Task: estimate the rev-vdW-DF2 result for the CH3OH adsorbate on Mo(110) precovered with acetylacetonate (acac) at an areal density of 2.3 nm⁻² (1.75 nm² cell, acac: acetylacetonate) (remark: the layer has a lower arrangement that the search missed).
Answer: shortest interfacial O–Mo bond, adsorbate O to surface Mo 2.30 Å, length of the C–H bond in the adsorbed state 1.10 Å, length of the C–O bond in the adsorbed state 1.45 Å and length of the O–H bond in the adsorbed state 1.00 Å

Task: estimate the r2SCAN result for an O atom (bonded to 2 In and 1 Ga; to 3 In and 1 Ga without the defect; 1.70 Å from the defect) at interstitial H (charge -1; as a hydroxyl; nearest metals In at 2.6 Å, In at 2.6 Å, In at 2.6 Å, Ga at 2.8 Å and In at 2.9 Å) in amorphous oxide of In and Ga in the atomic ratio 2:1 (remark: not checked against measurements; a learned potential made the glass; it may ionize in a larger cell; metals trap two of the electrons, and in HSE06 such forms are almost never as stable as charge +1; without the cell's charged background, about 0.2 eV higher per unit of positive charge; with the core hole its sign may differ).
Answer: ΔE_B(O 1s, initial state) with respect to the pristine-film O average -0.30 eV and initial-state contribution to the O 1s binding energy shift, referenced to the same atom with no defect present -0.83 eV

Q: What does RPBE//rev-vdW-DF2 give for AlCl3 on Al3Ta(110) with Al termination and an F precoverage of 8.6 per nm² (1.4 nm² cell) (remark: the same calculation in rev-vdW-DF2 missed its lab check on clean surfaces; the surface itself rearranges; it binds differently on the clean surface)?
A: The adsorption energy difference from the bare surface (positive if weaker) is 1.01 eV.

Q: What does PBEsol give for antipolar Pbca-HfO2 with 6.25% of the host cations replaced by thulium and 1.56% of the oxygen sites left vacant to compensate (stress-free, one quasi-random Hf30Tm2O63 cell) (remark: not checked against measurements)?
A: The energy relative to the polar orthorhombic Pca2_1 phase is -10.7 meV per formula unit.

Task: estimate the r2SCAN result for an O atom (bonded to 2 In and 3 Zn; 3.85 Å from the defect) at interstitial H (charge +1; as a hydroxyl; nearest metals Ga at 2.6 Å, In at 2.7 Å, In at 2.8 Å, In at 2.9 Å and Zn at 3.3 Å) in amorphous multicomponent oxide with In, Ga and Zn cations in a mole ratio of 5:1:6 (remark: not checked against measurements; a learned potential made the glass; without the cell's charged background, about 0.2 eV higher per unit of positive charge; with the core hole its sign may differ).
Answer: ΔE_B(O 1s, initial state) with respect to the pristine-film O average 0.11 eV and initial-state contribution to the O 1s binding energy shift, referenced to the same atom with no defect present 0.04 eV

Q: What does r²SCAN+rVV10//rev-vdW-DF2 give for the surface dissociation step CH3CCHC(CH3)O* + * → CH3CCHCCH3* + O* on Co/Si-terminated CoSi2(110) (remark: the same calculation in rev-vdW-DF2 missed its lab check)?
A: The transition-state energy relative to the adsorbed reactant is 0.69 eV.

Q: What does PBEsol give for an isolated Sb adatom on W(100) (remark: the same calculation in r2SCAN+rVV10 missed its lab check on barriers)?
A: The E_a for hopping along the fast-diffusion direction is 1.236 eV and the hopping diffusion barrier along the second easiest direction is 1.465 eV.

Task: estimate the r2SCAN result for an O atom (bonded to 1 In, 1 Ga and 2 Zn; 2.99 Å from the defect) at an O vacancy (charge 0; the missing O was bonded to 1 Ga and 2 Zn; nearest metals Zn at 1.3 Å, Ga at 1.6 Å, Ga at 2.8 Å, Zn at 2.9 Å and Zn at 3.4 Å) in amorphous multicomponent oxide with In, Ga and Zn cations in a mole ratio of 1:3:6 (remark: not checked against measurements; a learned potential made the glass; with the core hole its sign may differ).
Answer: ΔE_B(O 1s, initial state) with respect to the pristine-film O average 0.19 eV and initial-state contribution to the O 1s binding energy shift, referenced to the same atom with no defect present 0.07 eV

Q: What does r2SCAN give for an O atom (bonded to 2 In and 1 Zn; 2.88 Å from the defect) at an O vacancy holding one H (charge -1; as H on metal; the missing O was bonded to 4 In; nearest metals In at 1.8 Å, In at 2.1 Å, In at 2.5 Å, In at 2.5 Å and Ga at 3.4 Å) in amorphous multicomponent oxide with In, Ga and Zn cations in a mole ratio of 4:1:1 (remark: such values missed their lab check; a learned potential made the glass; it may ionize in a larger cell; metals trap two of the electrons, and in HSE06 such forms are almost never as stable as charge +1)?
A: The ¹⁷O NMR quadrupolar coupling parameter C_Q is 4.54 MHz and the EFG asymmetry parameter η is 0.27.

Q: What does LC-ωPBE-D3(BJ)/SMD//B3LYP-D4 give for HBr-mediated Zn–Se bond scission in the ZnSe model cluster Zn(OH)(H2O)2-SeH in water (3 further explicit waters, etchant at 1 mol/L, its parts already together, a path on which the metal first binds the new group) (remark: this method missed its lab check; the change with temperature is unreliable; the metal has fewer neighbors than in many solids, so may react far more easily than its film; the metal may hold too few waters; ωB97M-V's barriers on metals are below measured ones)?
A: The log10(k_Eyring/s⁻¹) per bond at 80 °C with 1 mol/L pre-associated etchant is 4.6.

Q: What does r2SCAN give for W diffusion along the (10-12)[1-210] symmetric tilt grain boundary in hcp Ru (remark: this method missed its lab check)?
A: The energy difference between substitutional W and the most stable state of W there is 0.00 eV and the energy of the W_Ru–v_Ru pair above the most favourable W configuration there is 1.59 eV.

Q: What does r2SCAN give for interstitial H in amorphous In-Sn-O with an In/Sn atomic ratio of 5/1 (mean over samples) (remark: a learned potential made the glass; not checked against measurements; the RPA puts such levels lower in energy)?
A: The conduction band minimum minus the (+1/-1) transition level from the lowest formation energy over sites in each charge state (only the hydride included for -1) is -1.58 eV.

Task: estimate the LAK on r²SCAN geometries result for Si3Ge (P-4m2) with S on 2.08% of the Si sites (7.5×10²⁰ cm⁻³) (ordered alloy, periodic array of neutral dopants, site beside 2 Si and 2 Ge, at the undoped r2SCAN lattice, site symmetry mm2, no spin-orbit coupling) (remark: not checked against measurements; another form is close in energy, and other methods may prefer it; its carriers are neither clearly free nor bound).
Answer: height of the conduction valley at 0.33 of the Γ-to-Z distance above the conduction band minimum in the pristine host 0.156 eV

Q: What does ωB97M-V/C-PCM//B3LYP-D4 give for the aqueous reaction NH2OH + SiH2(OH)(SbH2) → SiH2(OH)(ONH2) + SbH3 (undissociated molecules at 1 mol/L in pure water, no explicit solvent) (remark: checked against only a few measurements)?
A: The Gibbs free energy change for the reaction at 25 °C is -76.1 kJ/mol.

Q: What does LAK on r²SCAN geometries give for an In atom (neighbours O at 2.08, 2.19, 2.20, 2.24 and 2.29 Å; H at 1.90 Å; nearest metal In at 3.18 Å; 1.9 Å from the defect) at interstitial H (charge -1; as H on metal; nearest metals In at 1.9 Å, In at 2.0 Å, In at 2.9 Å, In at 3.3 Å and In at 3.4 Å) in amorphous In2O3 (a-In2O3) (remark: such values missed their lab check, which had only other elements; a learned potential made the glass; the structure isn't a minimum in HSE06; usually not the lowest form at this charge)?
A: The ¹¹⁵In quadrupolar coupling constant C_Q is -220 MHz and the EFG asymmetry parameter η is 0.54.

Q: What does r2SCAN give for an In atom (bonded to 5 O; 2.97 Å from the defect) at interstitial H (charge -1; as H on metal; nearest metals In at 1.8 Å, In at 2.2 Å, In at 2.8 Å, In at 3.0 Å and In at 3.3 Å) in amorphous oxide of In and Zn in the atomic ratio 5:1 (remark: not checked against measurements; a learned potential made the glass; the structure isn't a minimum in HSE06; usually not the lowest form at this charge; without the cell's charged background, about 0.2 eV higher per unit of positive charge; with the core hole its sign may differ)?
A: The ΔE_B(In 1s, initial state) with respect to the pristine-film In average is -0.08 eV and the initial-state contribution to the In 1s binding energy shift, referenced to the same atom with no defect present is -0.01 eV.

Q: What does RPBE//r²SCAN+rVV10 give for the removal of one surface atom as GaCl3(g) on Cl adsorbed on clean GaN(10-10), coverage 4.1 nm⁻² (0.99 nm² cell) (remark: not checked against measurements; an upper bound)?
A: The removal energy at the easiest site found, with any ligands taken from the surface is 3.85 eV.

Q: What does HISS give for Sn incorporated on the Y sublattice (Sn_{Y}) in C-type Y2O3 (on the Y site with 6 O neighbours at a mean 2.28 Å, net spin 1 μB at charge 0 and 0 μB at charge -1) (remark: one charge is never the lowest (negative U); the host also self-traps holes; such values missed their lab check)?
A: The vertical emission energy for radiative hole capture at charge state -1 is 2.65 eV and the vertical photoionization energy for hole emission from charge state 0 is 5.69 eV.

Q: What does rev-vdW-DF2 give for an ordered monolayer of the phosphonic acid C18H39O3P (R-PO(OH)2 → RPO3H* + ½ H2, R = octadecyl) on bare WC(0001), ending in W (4.55 molecules per nm², 1 per cell)?
A: The n(gauche) for the tail bonds is 0 per cell, the mean molecule–substrate bond count is 3 per molecule and the mean bond length between adsorbate O and surface W is 2.25 Å.

Task: estimate the r²SCAN+rVV10 result for GaN in the NaCl (B1) structure containing 8.33% zinc and 8.33% tin on the metal sites (stress-free, one quasi-random Ga40Zn4Sn4N48 cell).
Answer: average Bader charge of Ga 1.75 e, average Bader charge of Sn 2.25 e, average Bader charge of Zn 1.22 e and average Bader charge of N -1.75 e

Q: What does ωB97M-V//r²SCAN+rVV10 give for the reaction PH3(g) → PH2* + H* (dissociative adsorption; PH2 goes to the Al adatom and H to the N rest atom) at an adatom and the nearest rest atom (bare Al and bare N) on clean AlN(000-1)-(2×2) surface with Al adatoms (1.00 nm² cell) (remark: not checked against measurements)?
A: The binding energy before reaction (negative if bound) is -1.08 eV and the E_rxn (product vs. separated reactants) is -3.08 eV.

Task: estimate the r2SCAN result for a Ga atom (bonded to 5 O; 2.87 Å from the defect) at interstitial H (charge -1; as H on metal; nearest metals Zn at 1.8 Å, In at 1.9 Å, Ga at 2.9 Å, Zn at 2.9 Å and In at 3.1 Å) in amorphous multicomponent oxide with In, Ga and Zn cations in a mole ratio of 1:4:1 (remark: not checked against measurements; a learned potential made the glass; usually not the lowest form at this charge; without the cell's charged background, about 0.2 eV higher per unit of positive charge; with the core hole its sign may differ).
Answer: ΔE_B(Ga 1s, initial state) with respect to the pristine-film Ga average -0.01 eV and initial-state contribution to the Ga 1s binding energy shift, referenced to the same atom with no defect present 0.07 eV

Task: estimate the HSE06 result for interstitial O near the SiO2/4H-SiC interfaces on both polar faces (model 3) (1.0 Å into the amorphous SiO2 from interface 1, the Si face, (0001), of 4H-SiC against SiO2, bonded to 2 Si at charge 0, bonded to 2 Si at charge -2) (remark: one site in one model; one charge is only metastable; its rebonding leaves an atom further out short of a bond; the defect moves or rebonds away from this site; this method missed its lab check).
Answer: E(0/-1) − E_V in terms of the 4H-SiC valence band edge 4.32 eV, 0/-1 ionization level below the CBM of 4H-SiC -1.18 eV, thermodynamic transition level ε(0/-1) relative to the valence band maximum of amorphous SiO2 6.87 eV and E_CBM(a-SiO2) − ε(0/-1) 0.60 eV

Task: estimate the PBEsol result for SiO2(101)-supported Pd_2 (α-cristobalite phase, 2.4 –OSiMe3 and 2.4 –OH per nm² of surface) (lowest form found, unreacted with the surface) (remark: the same calculation in r2SCAN+rVV10 missed its lab check; may include a change of the surface itself; an atom lies within the surface; rests on an intact structure that is metastable against reacting with the surface).
Answer: E_b/n relative to isolated adatoms (positive = attractive) 0.12 eV, ΔE for detaching one adatom to infinite separation on the surface 0.24 eV, energy per atom above the bulk-metal reference 2.30 eV and E_bind per atom, free-atom reference (positive = stable) 2.14 eV

Task: estimate the result of a mean-field microkinetic model on rev-vdW-DF2 (worse than guessing on published processes) for thermal ALD of Cu on Cu(111) from [Cu(Me-amd)]2, then O2, then H2 (doses: 10 Pa for 2 s then 100 Pa for 10 s then 100 Pa for 10 s, with 5 s purges, Me-amd: N,N'-dimethylacetamidinate) (remark: this model missed its lab check; the precursor already loosens a ligand as it lands; the model has no sink for the precursor's carbon, so any that stays limits growth; saturation is unsure, as dense layers rebuild the surface; self-limited growth, with solid Cu2O favoured).
Answer: net areal density of Cu atoms added per cycle at 100 °C 1.1 atoms/nm²

Q: What does G0W0@ωB97X-D3(BJ)//ωB97X-D3(BJ) give for gaseous Ga(CH2SiMe3)Cl2 (name: dichloro(trimethylsilylmethyl)gallium) (remark: not checked against measurements)?
A: The E_B of occupied level 2 (numbered from the HOMO, degenerate levels grouped) is 11.3 eV, the E_B of occupied level 3 (numbered from the HOMO, degenerate levels grouped) is 11.3 eV, the E_B of occupied level 4 (numbered from the HOMO, degenerate levels grouped) is 11.6 eV, the E_B of occupied level 5 (numbered from the HOMO, degenerate levels grouped) is 11.8 eV, the E_B of occupied level 6 (numbered from the HOMO, degenerate levels grouped) is 12.1 eV and the E_B of occupied level 7 (numbered from the HOMO, degenerate levels grouped) is 12.7 eV.

Q: What does r²SCAN+rVV10//rev-vdW-DF2 give for the reaction Rh(hfac)(CO)2* → Rh(CO)2* + hfac* on Rh(111) precovered with 7.6 H per nm² (1.57 nm² cell, hfac: hexafluoroacetylacetonate) (remark: the same calculation in rev-vdW-DF2 missed its lab check on clean surfaces' barriers; the barrier may be too high, as the path starts above the reactants' lowest state; the slab's lower magnetic state isn't used)?
A: The transition-state energy relative to the adsorbed reactant is 0.97 eV, the energy of the activated complex relative to the reactant in the gas phase is -2.92 eV and the change in transition-state energy from the clean surface, with both energies relative to the gas is 0.44 eV.

Task: estimate the rev-vdW-DF2 result for the band of the antisymmetric N-C stretch of CH3 bonded to N (mixed with the rock of CH3 bonded to N; the 2nd highest in wavenumber of 3 such; one mode per cell) at the reacting site after the step Ti(NMe2)4 → Ti(NMe2)3* + NMe2* on adsorbate-free Ir(111) (1.0 nm² cell) (remark: such values missed their lab check in r2SCAN+rVV10; the product may have lower forms).
Answer: ν̃_harm 1102 cm^-1

Task: estimate the r²SCAN-D4//ωB97X-D3(BJ) result for the gas-phase dissociation LaEt3 → LaEt2 + C2H5 (remark: not checked against measurements).
Answer: BDE at 0 K 2.48 eV

Q: What does ωB97M-V/SMD//B3LYP-D4 give for Int2 (Si(OH)3-OSiH3 + H3PO4, Si–O cleavage, SiO2 cluster model, aq.) (1 further explicit water, etchant at 1 mol/L, associative path; at this point: adduct)?
A: The Si–O(leaving group) Wiberg bond index is 0.38, the q_IAO(central Si) is 1.88 e and the IAO charge on the leaving O is -0.84 e.

Q: What does r2SCAN give for a Si vacancy near the Si2N2O/Si(001) interface (3.5 Å into the Si from interface 1, at a site bonded to 4 Si, Fermi level at the VBM of Si, against Si) (remark: one site in one model; not checked against measurements)?
A: The defect formation energy E_f for q = -2 is 5.43 eV and the defect formation energy E_f for q = -3 is 6.57 eV.

Q: What does r²SCAN+rVV10 give for the reaction SiH2Cl* → SiHCl* + H* (decomposition of an adsorbed fragment; the group's H moves to a surface Ge atom that is three or more bonds from its site, and its Si atom bonds to a surface Ge atom that is two bonds from its site) at the two atoms of one dimer (Ge-SiH2Cl and Ge-Cl) on clean Ge(001)-(2×1) apart from the reaction site (2.56 nm² cell) (remark: other bonds change too; the reference surface relaxed to a lower form)?
A: The ZPVE correction to the activation barrier is -0.08 eV.